Crystal, Symmetry, System, Method, 3rd-order/2nd-order force ratio in percent for thermal displacements with classical statistics, Percentage contribution of four-phonon processes to the scattering of heat-carrying phonons, Wigner coherence term as a percentage of total κ_L
strontium bismuth copper sulfide (SrBi3CuS6), Pmc21, 300 K, DFT-r2SCAN, 21, 16, 35
SmCuO2, R-3m, at 300 K, DFT-r2SCAN, 20, 23, 1
gadolinium molybdenum oxide (Gd2MoO6), I41/acd, 600 K, DFT-r2SCAN, 20, 15, 38
HfZrSeS5, Pm, 600 K, r2SCAN+rVV10, 23, 12, 4
X1 phase Y2SiO5, -, 600 K, DFT-r2SCAN, 18, 15, 47
Ag2GeO3, P212121, 300 K, DFT-r2SCAN, 19, 12, 28
Ho2ZnS4, Pnma, at 300 K, DFT-r2SCAN, 20, 8, 4
matlockite-type BaClF, -, 300 K, DFT-r2SCAN, 21, 8, 4
GaSb3(PO4)6, R3, 300 K, DFT-r2SCAN, 13, 28, 23
Mn3Si2Te6, P-31c, 600 K, r2SCAN+rVV10, 27, 15, 29
nickel niobium oxide (NiNb2O6), Pbcn, 300 K, r2SCAN+U, 14, 3, 9
CuAu-type CuInTe2, -, 300 K, r2SCAN+rVV10, 21, 20, 1
CsSmO2, P63/mmc, at 600 K, DFT-r2SCAN, 26, 17, 9
potassium copper oxide (KCuO), I4/mmm, 300 K, DFT-r2SCAN, 24, 10, 6
magnesium cadmium telluride (MgCd3Te4), Amm2, 300 K, r2SCAN+rVV10, 24, 31, 2
InB5O8(OH)2, C2, at 600 K, DFT-r2SCAN, 15, 14, 16